Calculated properties

1. ruthenium vanadium niobium oxide (RuV$_{2}$NbO$_{8}$) (Cm), +2.25% strain along [001], no Poisson relaxation: PET-OMat-S (machine-learned potential) strain energy 4.751 meV per atom, applied uniaxial stress (σ > 0 for tension) 4.950 GPa
2. TaNbO5 (P2/m), +1.5% biaxial strain in the (001) plane, other dimensions held: PET-MAD-S 1.6 (machine-learned potential) strain energy 9.474 meV per atom, average in-plane normal stress (+ tensile, − compressive) 7.124 GPa
3. ordered Ge$_{1.5}$Si$_{1.5}$N$_{4}$ (C2), -1.5% isotropic strain within the (001) plane: MACE-MPA-0 (machine-learned potential) strain energy 6.977 meV per atom, average in-plane normal stress (+ tensile, − compressive) -7.100 GPa
4. Co$_{6}$Pd intermetallic (C2/m), -3% isotropic strain within the (100) plane: GGA-PBEsol (remark: doubtful) strain energy 20.84 meV per atom
5. SnSi$_{2}$Ge$_{3}$ (I-4m2), +0.75% isotropic strain within the (001) plane: GGA-PBEsol strain energy 0.926 meV per atom, average in-plane normal stress (+ tensile, − compressive) 0.910 GPa
6. LiPbAlBi$_{2}$ intermetallic (Pmmm), +1.2% isotropic strain within the (001) plane: GGA-PBEsol strain energy 0.527 meV per atom, average in-plane normal stress (+ tensile, − compressive) 0.226 GPa
7. cubic perovskite SrNbO3 (Pm-3m), -1.5% uniaxial strain along [110], other dimensions held: PET-OMAD-S (machine-learned potential) strain energy 2.565 meV per atom, applied uniaxial stress (σ > 0 for tension) -4.293 GPa
8. GaAlAsSb (Pmm2), -1.5% strain applied along the [100] axis: PET-OMat-S+D3(BJ) (machine-learned potential) strain energy 1.714 meV per atom, applied uniaxial stress (σ > 0 for tension) -1.413 GPa
9. TaGe2 (P6222), +3% uniaxial strain along [0001], other dimensions held: optB88-vdW (remark: doubtful) strain energy 15.97 meV per atom
10. tantalum tungsten molybdenum selenide (TaWMo$_{2}$Se$_{8}$) (Cm), +2.25% strain applied along the [010] axis: LDA strain energy 5.276 meV per atom, applied uniaxial stress (σ > 0 for tension) 3.652 GPa
11. Ba2ZrTiS6 (P-3m1), -1.2% biaxial strain in the (11-20) plane: rev-vdW-DF2 strain energy 2.488 meV per atom, average in-plane normal stress (+ tensile, − compressive) -1.358 GPa
12. silver tantalum niobium oxide (Ag$_{2}$TaNbO$_{6}$) (R3), +1.5% isotropic strain within the (0001) plane: PET-MAD-S 1.6 (machine-learned potential) strain energy 4.382 meV per atom, average in-plane normal stress (+ tensile, − compressive) 3.629 GPa